Q: What does r2SCAN+rVV10, with independent particles give for Al₂Ni₅Zn in Pbam, #55?
A: The k_film(193 nm) is 1.90, the film RI at 193 nm is 1.71 and the thickness giving an optical density (OD) of 3 at a wavelength of 193 nm is 57 nm.

Q: What does r²SCAN give for the (010) surface of Sr2Nb2O7 in Cmc21?
A: The γ_surf is 0.46 J/m².